Computed values

Compound  System  Theory  Remark  Average bond distance in metal layer 1 counting from the positively polarised surface [angstrom]  Average bond distance in metal layer 2 counting from the positively polarised surface [angstrom]  Average bond distance in metal layer 3 counting from the positively polarised surface [angstrom]  Average bond distance in metal layer 4 counting from the positively polarised surface [angstrom]  Average bond distance in metal layer 5 counting from the positively polarised surface [angstrom]
vacuum-separated HfO$_2$ (111) slab containing 5 cation planes and constructed from the non-centrosymmetric orthorhombic structure (space group Pca2_1)  polar axis ∥ c, double-sided H$_2$O adsorption at 3 per 45 Å² per face  r2SCAN+rVV10  not checked against measurements  2.111  2.117  2.121  2.120  2.125